Simulation summary

PET-MAD-S 1.6 (machine-learned potential) gives In2Al2As3Bi (No. 160) a ΔEf of -0.34 eV atom⁻¹.
vdW-DF predicts that MgGeBi2 (I-42d) has a ΔEf of 0.02 eV atom⁻¹.
PET-OMat-S (machine-learned potential) gives LaAgCdP2 (P3m1) a ΔEf of -0.72 eV atom⁻¹.
PBEsol+SOC predicts that KSnH (No. 11) has a ΔEf of -0.22 eV atom⁻¹.
r2SCAN gives Hf2NiAg (No. 225) a ΔEf of -0.05 eV atom⁻¹.
PBEsol gives CsRbLi4Sb2 (No. 25) a ΔEf of -0.57 eV atom⁻¹.
OFR2 predicts that Ni2PtSe6 (No. 148) (remark: doubtful: it includes the strain energy of another functional's geometry) has a ΔEf of -0.37 eV atom⁻¹.
optB88-vdW gives indium antimonate (InSbO4) (No. 12) (remark: doubtful: it includes the strain energy of another functional's geometry) a ΔEf of -1.56 eV atom⁻¹.